First-principles data

At the LAK on r²SCAN geometries level, an O atom (bonded to 3 In and 1 Zn at 1.93 to 2.27 Å) in amorphous In-Zn oxide (In:Zn = 2:1) (defect-free, quenched sample 4) (remark: such values missed their lab check; a learned potential made the glass) shows a nuclear quadrupole coupling constant C_Q of ¹⁷O of -2.50 MHz. At the r2SCAN level, an O atom (bonded to 3 In; 2.98 Å from the defect) at an O vacancy holding two H (charge +2; as one H on metal and a hydroxyl; the missing O was bonded to 2 In and 2 Zn; nearest metals Zn at 1.9 Å, In at 2.4 Å, Zn at 2.7 Å, In at 2.7 Å and Zn at 3.1 Å) in amorphous ternary oxide containing indium and zinc in a mole ratio of 1 to 2 (remark: such values missed their lab check; a learned potential made the glass) shows a nuclear quadrupole coupling constant C_Q of ¹⁷O of 4.67 MHz and an electric-field-gradient (EFG) asymmetry η of 0.41. At the HSE06 on r²SCAN geometries level, an O atom (bonded to 1 In, 1 Ga and 1 Zn; 2.69 Å from the defect) at an O vacancy (charge +2; the missing O was bonded to 1 In, 1 Ga and 1 Zn; nearest metals Ga at 1.8 Å, Zn at 2.1 Å, In at 2.4 Å, Zn at 3.3 Å and In at 3.4 Å) in amorphous In-Ga-Zn oxide (In:Ga:Zn = 5:1:3) (remark: such values missed their lab check; a learned potential made the glass; the sign means little, as η is near 1) shows a nuclear quadrupole coupling constant C_Q of ¹⁷O of -2.88 MHz. According to r2SCAN, an O atom (bonded to 2 In and 1 Ga; 2.74 Å from the defect) at an O vacancy with one H 3.5 Å away (charge -1; as H on metal; the missing O was bonded to 1 In, 1 Ga and 1 Zn; the metals nearest to the vacant site are Zn at 1.7 Å, In at 1.9 Å, In at 2.4 Å, Zn at 3.3 Å and In at 3.4 Å) in amorphous indium gallium zinc oxide with an atomic ratio of In:Ga:Zn = 2:1:2 (remark: such values missed their lab check; a learned potential made the glass; it may ionize in a larger cell; metals trap two of the electrons, and in HSE06 such forms are almost never as stable as charge +1) has a nuclear quadrupole coupling constant C_Q of ¹⁷O of 5.11 MHz and an electric-field-gradient (EFG) asymmetry η of 0.55. At the r²SCAN with semicore states level, an O atom (bonded to 3 Ga at 1.81 to 2.12 Å) in amorphous indium gallium zinc oxide with an atomic ratio of In:Ga:Zn = 1:4:1 (defect-free, quenched sample 4) (remark: such values missed their lab check; a learned potential made the glass) shows a nuclear quadrupole coupling constant C_Q of ¹⁷O of 3.18 MHz. According to LAK on r²SCAN geometries, an O atom (bonded to 2 Ga and 1 Zn at 1.86 to 2.04 Å) in amorphous ternary oxide containing gallium and zinc in a mole ratio of 1 to 1 (defect-free, quenched sample 6) (remark: such values missed their lab check; a learned potential made the glass) has a nuclear quadrupole coupling constant C_Q of ¹⁷O of 4.29 MHz. According to r2SCAN, an O atom (bonded to 4 Zn; 3.10 Å from the defect) at interstitial H (charge +1; as a hydroxyl; nearest metals Zn at 2.3 Å, Zn at 2.4 Å, Zn at 2.5 Å, Zn at 2.5 Å and Zn at 2.8 Å) in amorphous ternary oxide containing indium and zinc in a mole ratio of 1 to 5 (remark: such values missed their lab check; a learned potential made the glass; the sign means little, as η is near 1) has a nuclear quadrupole coupling constant C_Q of ¹⁷O of -1.88 MHz and an electric-field-gradient (EFG) asymmetry η of 0.95. At the HSE06 on r²SCAN geometries level, an O atom (bonded to 2 In and 1 Zn; 2.71 Å from the defect) at an O vacancy holding one H (charge -1; as H on metal; the missing O was bonded to 2 Ga and 2 Zn; nearest metals Ga at 1.6 Å, Zn at 1.7 Å, Zn at 2.0 Å, Ga at 2.5 Å and Zn at 3.4 Å) in amorphous InGaZnO4 (cooled at 3 K/ps) (remark: such values missed their lab check; a learned potential made the glass; it may ionize in a larger cell; metals trap two of the electrons, and in HSE06 such forms are almost never as stable as charge +1; the sign means little, as η is near 1) shows a nuclear quadrupole coupling constant C_Q of ¹⁷O of 4.96 MHz.